Calculated properties

Q: What does r²SCAN give for a (02-21)-oriented surface of magnesium cobalt chromium sulfide (Mg2CoCr3S8) (space group R-3m)?
A: The specific surface energy is 0.8 J/m^2.